DFT results

At the rev-vdW-DF2//r2SCAN+rVV10 level, the reaction MoO2Cl2 → MoO2Cl* + Cl* at a full inhibitor layer of butanethiol (bound by BuSH + F* → C4H9S* + HF; 4.2 per nm²) on amorphous HfO₂ bearing 6.7 fluorine atoms per square nanometer (1.19 nm² surface unit cell) (remark: not checked against measurements; from a constrained structure, not a true saddle; one patch of a glass that a learned potential made; the slab has a lower form) shows a transition-state energy (relative to the separated reactants) of 0.49 eV, an activation barrier (from the adsorbed state) of 1.34 eV and a shift of the transition-state energy by the inhibitor (inhibited less uninhibited surface, each at its best site) of 1.03 eV.